TlErP₂Se₆ (P2₁) by r2SCAN+rVV10 → mean phonon frequency ⟨ω⟩ for Tl atoms 44 cm⁻¹, mean phonon frequency ⟨ω⟩ for Er atoms 93 cm⁻¹, mean phonon frequency ⟨ω⟩ for P atoms 379 cm⁻¹, mean phonon frequency ⟨ω⟩ for Se atoms 137 cm⁻¹